Calculated properties

La₅Rh₂Ge (#69), Ge_Rh× defect, 32-atom cell by DFT (PBEsol) => N(E) within ~0.4 eV of E_F 0.918 states/eV per atom
Mn₃As (#11), Pb_As defect, 1 in 8 by DFT (PBEsol) (remark: doubtful: it relaxed to a cell whose proportions differ from the given one's by over 8%) => N(E) within ~0.4 eV of E_F 0.786 states/eV per atom, spin polarization near the Fermi level -0.34 %, M_tot per cell 0.969 μB, max. atomic spin moment m_s 3.076 μB
Ti5GeSi2 (Fmmm) by r2SCAN meta-GGA => N(E) within ~0.4 eV of E_F 0.968 states/eV per atom
ordered Ba₀.₅Ca₀.₅Pd₅ (#47), V_Pd× defect (site 3 of 5), 24-atom cell by BLYP => N(E) within ~0.4 eV of E_F 0.871 states/eV per atom
TiIr₆Rh (#225), Fe_Rh defect, 1 in 4 by HISS => N(E) within ~0.4 eV of E_F 0.501 states/eV per atom, spin polarization near the Fermi level -13.61 %, max. atomic spin moment m_s 3.709 μB
Zr₆C₂NSe₃ (#12) by HSE06 hybrid DFT => N(E) within ~0.4 eV of E_F 0.341 states/eV per atom
Ba2YPdO6 (Fm-3m), neutral Ba interstitial, 40-atom cell by vdW-DF-cx => N(E) within ~0.4 eV of E_F 0.599 states/eV per atom
TaMo₂SeS₅ (#8) by rev-vdW-DF2 => N(E) within ~0.4 eV of E_F 0.342 states/eV per atom, mixing energy relative to TaMo₂Se₆ and TaMo₂S₆ in the Cm structure -2.392 meV atom⁻¹
BaAu2GaSi (Cmme) by DFT (PBEsol) => N(E) within ~0.4 eV of E_F 0.498 states/eV per atom
La₃HfBi₅ (#193), Nb_Hf defect, 1 in 4 by r2SCAN meta-GGA (remark: doubtful) => N(E) within ~0.4 eV of E_F 0.304 states/eV per atom
Sr2Zn7Al (C222), Ba substituting for Sr, 1 in 6 by r2SCAN meta-GGA => N(E) within ~0.4 eV of E_F 0.451 states/eV per atom
TiWAl6 (C2/m), neutral Ti-on-Al antisite (next to 8 Al, 1 Ti and 3 W), 24-atom cell by DFT (PBEsol) => N(E) within ~0.4 eV of E_F 0.432 states/eV per atom
Hf₄Co₂SnSb (#2) by HSE06 hybrid DFT => N(E) within ~0.4 eV of E_F 0.478 states/eV per atom
AgCu₂Al (#6), Au_Ag defect (next to 2 Ag, 5 Al and 5 Cu), 12.5% Au by WC => N(E) within ~0.4 eV of E_F 0.278 states/eV per atom
MoSn3S4Te4 (Cm) by r2SCAN meta-GGA => N(E) within ~0.4 eV of E_F 0.471 states/eV per atom
FeCoSi (#62), Ga_Si defect, 12.5% Ga by r2SCAN meta-GGA => N(E) within ~0.4 eV of E_F 0.675 states/eV per atom, spin polarization near the Fermi level -46.19 %, M_tot per cell 24.35 μB, max. atomic spin moment m_s 2.586 μB
NbRh (#123), Li_Nb defect, 1 in 16 by DFT (PBEsol) => N(E) within ~0.4 eV of E_F 0.845 states/eV per atom
BaCaGa2Si2 (P63/mmc), neutral Ga-on-Si antisite, 36-atom cell by r2SCAN-L => N(E) within ~0.4 eV of E_F 0.375 states/eV per atom
Zr₄AuN₃ (#194), F_N defect (site 2 of 2), 1 in 18 by r2SCAN meta-GGA => N(E) within ~0.4 eV of E_F 0.397 states/eV per atom
La6ZnIn5 (Cmmm) by SOGGA => N(E) within ~0.4 eV of E_F 0.803 states/eV per atom
Cu₃Ge (#194) by HSE06 hybrid DFT => N(E) within ~0.4 eV of E_F 0.217 states/eV per atom
C15 ZrCr₂ (#227), Zr_Cr× defect, 24-atom cell by DFT-LDA => N(E) within ~0.4 eV of E_F 0.932 states/eV per atom
La2Cu3Ga4Al (P-4m2), neutral Ga vacancy (site 2 of 3), 30-atom cell by HSEsol => N(E) within ~0.4 eV of E_F 0.418 states/eV per atom
Cu₃AsS₄ (#215) by HISS => N(E) within ~0.4 eV of E_F 0.086 states/eV per atom
MgHf2C (R3m), Si substituting for C, 1 in 7 by r2SCAN+SOC => N(E) within ~0.4 eV of E_F 0.575 states/eV per atom
TiMnFe₂Ir₂Al₂ (#115) by r2SCAN meta-GGA (remark: doubtful) => N(E) within ~0.4 eV of E_F 0.515 states/eV per atom, spin polarization near the Fermi level -29.13 %, max. atomic spin moment m_s 3.609 μB
ZrInSeS (#160) by r2SCAN meta-GGA => N(E) within ~0.4 eV of E_F 0.410 states/eV per atom
HfNb₄C₃ (#194), N_C defect (site 2 of 2), 16.7% N by HSE06 hybrid DFT => N(E) within ~0.4 eV of E_F 0.422 states/eV per atom
NiCu₂ (#164), V_Ni× defect, 27-atom cell by DFT (PBEsol) => N(E) within ~0.4 eV of E_F 0.748 states/eV per atom, spin polarization near the Fermi level -7.65 %, max. atomic spin moment m_s 0.113 μB
AgSn₄Sb₅ (#139), Zn_Sn defect (site 2 of 2), 1 in 20 by HSE06 hybrid DFT (remark: doubtful: the cells may differ in a second way, such as a distortion that only some of them made, so their differences needn't come from the stated change) => N(E) within ~0.4 eV of E_F 0.408 states/eV per atom
Ni₂AgAl₃ (#123) by DFT (PBEsol) => N(E) within ~0.4 eV of E_F 0.330 states/eV per atom
Zr5ZnSn3 (P63/mcm), Ga substituting for Zn, 1 in 4 by r2SCAN+SOC => N(E) within ~0.4 eV of E_F 0.647 states/eV per atom